Calculated properties

At the SevenNet-0+D3(BJ) (machine-learned potential) level, a neutral Li interstitial in TiSiN2O [Cc] (30-atom cell, from the pure elements) shows an energy of formation of -1.54 eV. According to PBEsol, a (10-10)-oriented surface of hexagonal InNiTh [No. 189] (12.5 Å thick film) has a DOS near E_F (about ±0.2 eV) of 0.734 states/eV per atom. According to PBEsol, Al2CS [R3m] has a harmonic mean of the directional hole effective masses of 0.481 m_0. At the PBE level, the (11-20) surface of TiSiC2 [P3m1] (8.1 Å film) (remark: doubtful: it includes the strain energy of another functional's geometry) shows a surface energy of 1.92 J/m2. At the r2SCAN level, fergusonite NbYO4 [No. 15] shows a static dielectric constant κ of 19.5. According to LDA, a (100)-oriented surface of tetragonal TlCu2Te2 [No. 139] (7.8 Å thick film) has a vacuum work function of 5.15 eV. At the PET-OMat-S (machine-learned potential) level, rhombohedral Ti2NiMnO6 [No. 146] (remark: not the ground state) shows a mixing enthalpy with respect to R-3 NiTiO3 and R-3 MnTiO3 of 2.882 meV per atom. According to r2SCAN, orthorhombic Ni2GeSi [No. 25] has a DOS near E_F (about ±0.2 eV) of 0.299 states/eV per atom and a mean carrier speed at the Fermi energy of 6.059 10⁵ m/s. According to PBE+D3(BJ), monoclinic Pt3S2Se4 [No. 12] (remark: doubtful) has a DOS near E_F (about ±0.2 eV) of 0.169 states/eV per atom. At the PBE level, Bi substituting for Sn in SnSi2Ge3 [P3m1] (1 in 4) shows a cell length a of 4.114 Å, a lattice constant c of 10.17 Å, an average bond length at the dopant site (4 nearest neighbors) of 2.743 Å and a relative change in volume per atom of 1.579 %. At the r2SCAN level, trigonal PbSr2Cs3Cl9 [No. 164] (remark: doubtful: the cell and its end members may not have kept one structure) shows a mixing enthalpy with respect to Pm-3m CsPbCl3 and Pm-3m CsSrCl3 of 4.464 meV per atom. At the TPSS level, gamma-InSe shows a calculated E_g (direct) of 0.407 eV. In the lab, it shows a smallest direct gap of 1.35 eV (rhombohedral). At the PBE+D3(BJ) level, a 2D sheet of monoclinic TaHfSe2Te2 [No. 6] (1L nanosheet) shows a ΔE_f of -0.65 eV per atom. According to HSE06, a (010)-oriented surface of monoclinic AlGa3N3P [No. 8] (6.7 Å thick film) has a calculated E_g (direct) of 2.675 eV. According to r2SCAN+D3(BJ), MgGeN2 [P3m1] has a lowest ω_opt(Γ) (< 0 if imaginary) of 164.6 cm⁻¹. According to LDA, P substituting for Te (site 1 of 2) in Mo2SSeTe2 [P3m1] (1 in 8) (remark: doubtful) has a calculated largest eigenvalue gap in the neighborhood of the Fermi level of 0.249 eV.